DFT results

CaAg6Ga6 (Immm) by DFT-r2SCAN → heat of formation -0.09 eV per atom
cesium rubidium molybdenum oxide CsRbMoO₄ (P2₁/m) by DFT-r2SCAN → heat of formation -2.26 eV per atom
Ba5Sb3H (I4/mcm) by r2SCAN+rVV10 → heat of formation -1.22 eV per atom
C₄H₆N₆O₅ (P2₁) by r2SCAN+rVV10 → heat of formation -0.19 eV per atom
Y3CuZn3 (C2/m) by DFT-r2SCAN → heat of formation -0.34 eV per atom
HfTi₅ intermetallic (P-62m) by DFT-r2SCAN → heat of formation 0.03 eV per atom
ruthenium tin silicide Ru₂SnSi (P4/mmm) by DFT-r2SCAN → heat of formation -0.29 eV per atom
cesium thallium titanium iodide CsTl₂TiI₆ (P1) by r2SCAN+U+rVV10 → heat of formation -0.96 eV per atom
Hf₄RhPd₃ intermetallic (Pm) by DFT-r2SCAN → heat of formation -0.74 eV per atom
Rb₇DyFe₆O₂(PO₄)₈ (P-1) by r2SCAN+U → heat of formation -2.45 eV per atom
Y₆Co₂Bi intermetallic (Immm) by DFT-r2SCAN → heat of formation -0.27 eV per atom
FeWO₃F₂ (Cmcm) by r2SCAN+U → heat of formation -2.34 eV per atom
W₂O₃(PO₄)₂ (P2₁/m) by DFT-r2SCAN → heat of formation -2.31 eV per atom
ScMgIr4Ga2 (P4/mmm) by DFT-r2SCAN → heat of formation -0.70 eV per atom
Sc₆AlSn intermetallic (P4/mmm) by DFT-r2SCAN → heat of formation -0.38 eV per atom
scandium iron boride ScFe₄B (P6/mmm) by DFT-r2SCAN → heat of formation -0.18 eV per atom
C₁₀H₁₀FeN₁₂O₂ (P2₁/c) by r2SCAN+rVV10 → heat of formation -0.07 eV per atom
CoS (C2/m) by r2SCAN+rVV10 → heat of formation -0.35 eV per atom [experiment: CoS (P63/mmc): formation enthalpy = -80.8 kJ/mol, or -0.419 eV/atom (298 K)]
francium nickel sulfide Fr₂Ni₃S₄ (Fmmm) by r2SCAN+rVV10 → heat of formation -0.87 eV per atom
Ba₂Rh₄Sn₃Bi intermetallic (P-4m2) by DFT-r2SCAN → heat of formation -0.60 eV per atom
magnesium vanadium iodide MgVI₆ (R-3m) by r2SCAN+U+rVV10 → heat of formation -0.54 eV per atom
HgZr(AsO₄)₂ (C2/m) by DFT-r2SCAN → heat of formation -1.80 eV per atom
CaNb2O6 (C2/m) by DFT-r2SCAN → heat of formation -3.11 eV per atom [experiment: CaNb2O6 (Pbcn): formation enthalpy = -2675.2 kJ/mol (298 K)]
AuSn3Se4 (I4/mmm) by r2SCAN+rVV10 → heat of formation -0.29 eV per atom
InPo (R3m) by r2SCAN+rVV10 → heat of formation -0.29 eV per atom
AmTe (americium monotelluride) (Fm-3m) by r2SCAN+rVV10 → heat of formation -1.71 eV per atom
Ti₂Al₃ intermetallic (Fdd2) by DFT-r2SCAN → heat of formation -0.42 eV per atom
Ba6BiI5 (C2/m) by r2SCAN+rVV10 → heat of formation -1.59 eV per atom
CsThSe2Cl (P21/m) by r2SCAN+rVV10 → heat of formation -2.10 eV per atom
K₂AsBr₅ (I4mm) by r2SCAN+rVV10 → heat of formation -1.21 eV per atom
KScGe₂O₆ (C2/c) by DFT-r2SCAN → heat of formation -2.43 eV per atom
SrAgZnF6 (C2/c) by DFT-r2SCAN → heat of formation -2.66 eV per atom